Computed values

Ti2WAl in Fm-3m, (110) surface, 8.9 Å film
functional: AM05
DOS near E_F (about ±0.2 eV): 1.019 states/eV per atom

cadmium mercury zinc selenide CdHgZnSe3 in P3m1
functional: WC
computed HOMO-LUMO gap: 0.000 eV

scrutinyite (lead dioxide), silicon substituting for lead (SiPb), 1 out of 8
functional: r2SCAN
a-axis lattice constant: 4.908 Å
b-axis length: 5.844 Å
lattice parameter c: 5.356 Å
⟨d⟩ from the doped site to its 6 NNs: 1.846 Å
volume change per atom: -6.661 %

hafnium platinum aluminum antimonide Hf2Pt2AlSb in I-42d
functional: HSE06
CBM effective mass: 0.65 m₀